Calculated properties

1. LuAlO3 in R3c: DFT-PBE volume per atom 10 Å³ per atom
2. NiFe in No. 166, (10-10) slab, 4.3 Å slab: DFT-PBEsol average nearest-neighbor distance 2.373 angstrom, slab thickness between the outermost nuclei 3.296 angstrom, shortest interatomic distance 2.328 angstrom